Task: estimate the HSE06 on r²SCAN geometries result for a Ga atom (bonded to 4 O; 3.30 Å from the defect) at an O vacancy (charge +2; the missing O was bonded to 3 In and 1 Ga; nearest metals In at 2.1 Å, Ga at 2.3 Å, In at 2.5 Å, In at 3.0 Å and Ga at 3.3 Å) in InGaZnO₄ in the amorphous phase (remark: such values missed their lab check; a learned potential made the glass; includes a lasting rearrangement of the glass).
Answer: nuclear quadrupole coupling constant C_Q of ⁷¹Ga 25.1 MHz